Simulation summary

gaseous WH2, name: tungsten dihydride
functional: PBE0-D3(BJ)//ωB97X-D3(BJ)
remark: not checked against measurements
ionisation energy (vertical): 8.41 eV
adiabatic ionisation potential (AIP) for forming the rearranged cation: 8.33 eV
EA (vertical): 0.59 eV
adiabatic electron affinity (AEA): 0.75 eV
vertical detachment energy of the anion: 1.92 eV

the reaction AlI* + H* → Al* + HI* on Al-terminated Al3Ta(110)
functional: harmonic transition-state theory on r2SCAN+rVV10//rev-vdW-DF2
remark: the same calculation in rev-vdW-DF2 missed its lab check on barriers; the surface itself rearranges; probably too high; only an estimate, as no saddle converged
log₁₀(k1/s⁻¹), forward step, per site with θ = 1 for each adsorbed reactant, T = 200 °C: 2.2
log₁₀(k1/s⁻¹), forward step, per site with θ = 1 for each adsorbed reactant, T = 300 °C: 4.4
log₁₀(k1/s⁻¹), forward step, per site with θ = 1 for each adsorbed reactant, T = 400 °C: 6.0

β-silicon nitride, Vac_N-Mg_Si pair, on the N site with 3 Si neighbours at a mean 1.73 Å, net spin 0 μB at charge +1 and 1 μB at charge 0
functional: DD-r2SCAN
remark: one charge is never the lowest (negative U)
donor level (+/0) above Ev: 2.17 eV
donor level (+/0) below Ec: 4.78 eV

V_O with 2 added F near the a-Al2O3/a-InGaZnO4 interface, 2.4 Å into the amorphous InGaZnO4 from interface 1
functional: r²SCAN
remark: one site in one model; not checked against measurements
total detachment energy of 2 F to free atoms at unchanged charge state 0: 10.35 eV